Simulation summary

At the PBEsol level, wolframite-type InO4V (P2/c, #13) (remark: doubtful) shows an effective mass of electrons of 2.44 m0.

At the PBEsol+DMFT level, Cu4N12OP6 (I-43m, #217) shows a theoretical bandgap of 3.42 eV.

According to MS-PBEl, Co4CuSn5 (P4/mmm) (remark: doubtful: it includes the strain energy of another functional's geometry) has a ΔHf of 0.13 eV per atom.

At the MACE-MPA-0 (machine-learned potential) level, Ge4NiRu3 (Pm, #6) shows a Voigt–Reuss–Hill shear modulus of 75.78 GPa, a Hill Young's modulus EH of 194.6 GPa, a νH of 0.284, an aggregate compressional wave velocity VP of 5.233 km/s, a polycrystalline shear wave velocity of 2.875 km/s and a θD^el of 388.9 K.

According to PBEsol, Bi2O6U (P-3m1, #164) (biaxially strained by +1.5% in the (0001) plane, cell otherwise fixed) has a wavenumber of the lowest-lying optical phonon at the Brillouin zone centre (negative if imaginary) of 60.05 cm^-1, an average electronic part of the relative permittivity of 7.837, a polarization-averaged long-wavelength refractive index of 2.799 and a refractive index difference ne − no of -0.056.

At the PBEsol level, AuCuIn2Si4 (P3m1, #156) (remark: doubtful) shows a DOS within ~0.2 eV of EF of 0.426 states/eV per atom.

According to PBEsol, Bi2MnO8Pt (Cmmm, #65) has a ΔHf of -1.04 eV per atom.

According to WC, GeO5Sc2 (C2/c, #15) (ε = +2% along [010], all other strain components zero) has an effective mass of electrons of 0.92 m0.